Computed values

Within DFT (r2SCAN), Sc substituting for Al at the Σ11 (113)[1-10] symmetric tilt grain boundary in L12 Al3Sc (most stable site, one antisite atom per 1.11 nm²) is found to have a shortest Sc-Al bond length at the antisite atom of 2.89 Å, a d_min(Sc-Sc) from the antisite atom of 3.06 Å, a Bader charge on the Sc antisite atom of 1.28 e, a Hirshfeld magnetic moment of the Sc antisite of 0.00 μB and a volume of the Voronoi polyhedron around the Sc antisite atom of 19.5 Å^3.